Simulation summary

compound	space group	system	theory	result
BaAgCuS₂	P4/nmm, No. 129	-	DFT-HSE06	theoretical minimum direct band gap 1.67 eV
SmMnB₂	Pnma, No. 62	spin-restricted	DFT-r2SCAN	formation energy from the elements -0.26 eV/atom
Rb₂HgSiS₄	I-42m, No. 121	-	DFT-r2SCAN	ε∞ (r2SCAN) 4.28
CsRbTeO3	P-3m1	-	r²SCAN+rVV10	net magnetization 0.00 μB per atom
LiBeB	P2₁/m, No. 11	-	DFT-PBE	formation energy from the elements -0.13 eV/atom
CaFe₁₁O₁₆	Cm, No. 8	-	r²SCAN+U	density 4.79 g/cm3; E_hull (compound itself excluded from the hull) 43 meV atom⁻¹
RbC4PO3	P1	-	r²SCAN+rVV10	mean atomic volume 13.7 A^3/atom
U₃Ru₂Si₄	P-62m, No. 189	-	DFT-r2SCAN	density 10.24 g/cm3; E_hull (compound itself excluded from the hull) 102 meV atom⁻¹; cohesive energy of the solid 5.83 eV/atom; N(EF) 1.09 per eV per atom
MgCoAl₅	P4/mmm, No. 123	-	DFT-r2SCAN	formation energy from the elements -0.17 eV/atom
LaMnO₃	P2₁/c, No. 14	-	r²SCAN+U	net magnetization 0.80 μB per atom
Cs₂AgCrCl₆	P-3m1, No. 164	-	r²SCAN+rVV10	theoretical bandgap 1.96 eV
Be₃H₄ClF	P1, No. 1	-	DFT-r2SCAN	density 1.35 g/cm3; E_hull (compound itself excluded from the hull) 32 meV atom⁻¹; cohesive energy of the solid 3.43 eV/atom